Ta3ReS4Te4 (space group Pm) by PBE+D3(BJ) → mean bond length at the Ta site for 2-fold coordination 2.449 Å